First-principles data

formula & symmetry & method & mean atomic volume [Å³/atom] \\
\hline
CaPtCuGa2 & I-4m2 & DFT (r2SCAN) & 18.2 \\